At the r²SCAN level, Ca₃RhZn₈ [#160] shows a CIE 1976 lightness of 82, an a* of -1, a CIELAB b* of 4 and a C* of 4.

According to r²SCAN+U, Li2YNpF8 [I-4] has a computed direct band gap of 3.00 eV and a computed fundamental gap including spin–orbit effects of 2.81 eV.